First-principles data

Q: What does r2SCAN+rVV10 give for a top Pd atom (originally bonded to 4 Cl) carrying 1 C2H5 (the surface has 1 Cl fewer) on α-PdCl2, (110) surface (1.55 nm² cell)?
A: The Bader charge of the Pd atom is 0.55 e, the Q_Bader(ligands, total) is 0.00 e, the displacement of the Pd atom toward the vacuum is 0.02 Å, the shortest bond distance from the Pd atom to the surface is 2.33 Å and the CN of Pd to the surface (remaining bonds, excluding ligands) is 3.

Task: estimate the r²SCAN result for Pd on Ge's site in α-quartz GeO2 in P3121.
Answer: Bader charge of the Pd atom in charge state +4 1.40 e, Bader charge of the Pd atom in charge state +3 1.27 e, Bader charge of the Pd atom in charge state +1 1.57 e, Bader charge of the Pd atom in charge state 0 1.42 e, Bader charge of the Pd atom in charge state -1 1.29 e and Bader charge of the Pd atom in charge state -2 0.90 e

Task: estimate the r²SCAN result for a Pd interstitial defect (Pd_i) in ordered In0.25Al0.75As in P-43m (an ordered alloy).
Answer: Bader charge of the Pd atom in charge state +1 -0.42 e and Bader charge of the Pd atom in charge state 0 -0.44 e

Task: estimate the r²SCAN result for Pd substituting for Al (Pd_Al) in luzonite Ga0.75Al0.25As in P-43m (an ordered alloy) (remark: this charge state isn't settled).
Answer: Bader charge of the Pd atom in charge state +1 -0.07 e, Bader charge of the Pd atom in charge state 0 -0.08 e and Bader charge of the Pd atom in charge state -1 -0.10 e

Q: What does r2SCAN+rVV10 give for Pd substituting for Bi (Pd_Bi) in paraguanajuatite (bismuth selenide)?
A: The Bader charge of the Pd atom in charge state +1 is 0.38 e and the Bader charge of the Pd atom in charge state 0 is 0.36 e.

Task: estimate the r²SCAN result for Pd on Zr's site in Pb2ZrTiO6 in R3m (remark: this charge state isn't settled).
Answer: Bader charge of the Pd atom in charge state +5 1.53 e, Bader charge of the Pd atom in charge state 0 1.50 e, Bader charge of the Pd atom in charge state -2 1.06 e and Bader charge of the Pd atom in charge state -4 0.20 e